splitting of adsorbed MoF5 into adsorbed MoF4 and one F adatom on the Si-terminated (112) face of tetragonal MoSi2 precovered with fluorine at an areal density of 14.5 atoms/nm², supercell area of 1.24 nm² / r2SCAN+rVV10//rev-vdW-DF2 (remark: the same calculation in rev-vdW-DF2 missed its lab check on clean surfaces' barriers; the layer has a lower arrangement that the search missed; the surface itself rearranges; counts from the reactant's rearranged layer; the top may be too high, as its layer is in a higher form than the reactant's; may include a further rebuilding of the surface) / energy of the transition state relative to the gas-phase reactant -0.04 eV
reaction SiH3CH3* → CH3* + SiH3* on Si-terminated NbSi2(10-12) precovered with 7.8 CH3 per nm², supercell area of 1.53 nm² / rev-vdW-DF2 (remark: this method missed its lab check on clean surfaces' barriers; the barrier may be far too high, as the path may not begin at the reactant's lowest pose; the surface itself rearranges; the layer rearranges into a higher form than its reference, and a lower one may exist; may include a further rebuilding of the surface; only an estimate, as no saddle converged) / energy of the transition state relative to the gas-phase reactant 1.20 eV
reaction Cu(iPr-amd)* → Cu(CH3CH(CH2)NC(CH3)NCH(CH3)CH3)* + H* on Al-terminated θ-CuAl2(001) precovered with 2.7 CH3CH(CH2)CH3 per nm², 1.83 nm² cell, iPr-amd: N,N'-diisopropylacetamidinate / rev-vdW-DF2 (remark: this method missed its lab check on clean surfaces' barriers; the surface itself rearranges; counts from the reactant's rearranged layer; the search may have missed a lower arrangement of the layer) / energy of the transition state relative to the gas-phase reactant -2.67 eV / energy of the transition state less that on the clean surface, both relative to the gas 0.20 eV
the reaction IrH(PF3)4* → IrH(PF3)3* + PF3* on Ir(111) precovered with 5.0 P per nm², 1.61 nm² cell / RPBE//rev-vdW-DF2 / energy of the transition state relative to the gas-phase reactant 1.83 eV